[optB86b-vdW on r2SCAN geometries] ditantalum carbide [P-3m1], Rh in solid solution, Δμi ≤ 0 and vacancy E_f ≥ 0 as the only bounds on the rich limits, no limits from other compounds (remark: the same calculation in r2SCAN missed its lab check): Q (V_Ta mechanism, equilibrium, Ta-rich, from the most stable site) = 8.01 eV, Q (V_Ta mechanism, equilibrium, C-rich, from the most stable site) = 7.02 eV
[r2SCAN] tantalum(III) nitride [P-62m], Ir in solid solution, Δμi ≤ 0 and vacancy E_f ≥ 0 as the only bounds on the rich limits, no limits from other compounds (remark: this method missed its lab check; may not be converged with the cell's size; this route is in doubt): Q (V_Ta mechanism, equilibrium, Ta-rich, from the most stable site) = 6.22 eV, Q (V_Ta mechanism, equilibrium, N-rich, from the most stable site) = 3.52 eV